Calculated properties

A substitutional chromium impurity at the carbon site in 4H-CSi (polytype 4H, k site, charge state +1, 3 unpaired e⁻, off-site Cr_i-V_C-like configuration, carrier scattering excluded, N_def = 1E20/cm³) was studied in r²SCAN + T-matrix and Boltzmann transport (remark: this method missed its lab check on dopants that give free carriers; the defect's scattering is probably a little low; leaves out scattering by the defect's spin or reorientation), where its phonon thermal conductivity normal to the c-axis at 300 K equals 156 W m⁻¹ K⁻¹ and its κ_L ∥ c at 300 K equals 146 W m⁻¹ K⁻¹.